Calculated properties

Formula  Symmetry  Case  Functional  Remark  Result
tetragonal MnCo$_{4}$Al$_{5}$  P4/mmm, No. 123  same cell size and shape as MnCo$_{4}$Ga$_{5}$  AM05  -  calculated band gap 0.00 eV
orthorhombic Cu$_{5}$NiAl$_{6}$  Cmmm, No. 65  -  DFT-LDA  doubtful: it includes the strain energy of another functional's geometry  energy of formation -0.27 eV per atom